Task: estimate the r²SCAN result for a Zn atom (bonded to 4 O; 3.84 Å from the defect) at an O vacancy holding two H (charge 0; as two H on metals; the missing O was bonded to 2 In and 2 Ga; nearest metals Ga at 1.8 Å, In at 2.1 Å, Ga at 2.4 Å, In at 2.5 Å and In at 3.6 Å) in amorphous InGaZnO4 generated with a cooling rate of 270 K/ps (remark: not checked against measurements; a learned potential made the glass; with the core hole its sign may differ).
Answer: initial-state zinc 1s core-electron binding energy minus its mean value in the film without defects 0.11 eV and defect-induced initial-state shift in the Zn 1s binding energy of the same atom -0.05 eV